DFT results

We ran r²SCAN molecular dynamics on the recoil ejection of C from the surface of bare 4H-SiC(11-20) (1.07 nm² slab at 0 K, C launched at 17.77 eV along the outward normal from 1.56 Å below the top atom, 4 bonds to substrate Si, single run) and found that its local moment μ_C (within atomic spheres, t = 3.26 fs) is 0.00 μ_B, its local moment μ_C (within atomic spheres, t = 6.99 fs) is 0.00 μ_B, its local moment μ_C (within atomic spheres, t = 11.15 fs) is 0.00 μ_B, its local moment μ_C (within atomic spheres, t = 16.76 fs) is 0.00 μ_B, its local moment μ_C (within atomic spheres, t = 23.16 fs) is 0.50 μ_B and its local moment μ_C (within atomic spheres, t = 29.9 fs) is 0.64 μ_B.